Calculations on gaseous Rh(iPr-amd)(cod) (cod: 1,5-cyclooctadiene, iPr-amd: N,N'-diisopropylacetamidinato) with PBE0-D3(BJ) yield a min. d(Rh-N) (central atom–ligand) of 2.082 angstrom, a max. Rh-N bond length (central atom to ligand) of 2.094 angstrom, a min. d(Rh-C) (central atom–ligand) of 2.096 angstrom, a max. Rh-C bond length (central atom to ligand) of 2.124 angstrom, an IAO charge on the central Rh of 0.59 e and a QTAIM atomic charge q(Rh) at the central atom of 0.62 e.